## LaNi2P2 (I4/mmm)
HSEsol+SOC results
density of states within about 0.2 eV of the Fermi level: 0.280 states/eV per atom

## TaW2C2 (Immm)
HSE12s+SOC results
density of states within about 0.2 eV of the Fermi level: 0.239 states/eV per atom

## NiSn2 (Pnnm, No. 58)
HISS+SOC results
remark: doubtful: it relaxed to a cell whose proportions differ from the given one's by over 8%
density of states within about 0.2 eV of the Fermi level: 0.297 states/eV per atom

## ZrZn2 (P63/mmc)
vdW-DF3-opt2 results
density of states within about 0.2 eV of the Fermi level: 0.328 states/eV per atom

## Ti3MnFe2 (P4/mmm, No. 123), at 4 GPa
MGGAC results
density of states within about 0.2 eV of the Fermi level: 0.425 states/eV per atom
spin polarisation near the Fermi level: -55.29 %
largest spin moment on one atom: 1.152 μB

## AuCuZn (P3m1)
vdW-DF-cx results
density of states within about 0.2 eV of the Fermi level: 0.285 states/eV per atom
mean Fermi velocity: 10.97 10⁵ m/s

## Co2Si (P-62m, No. 189), on the lattice of Pd2Si
LDA+SOC results
density of states within about 0.2 eV of the Fermi level: 1.652 states/eV per atom
largest spin moment on one atom: 1.300 μB
largest orbital moment on one atom, in size: 0.134 μB

## PdMnO2 (R-3m)
HSE06 hybrid DFT results
remark: doubtful: the run may have ended in a false, metastable or unconverged electronic or spin state
density of states within about 0.2 eV of the Fermi level: 0.281 states/eV per atom
spin polarisation near the Fermi level: 68.04 %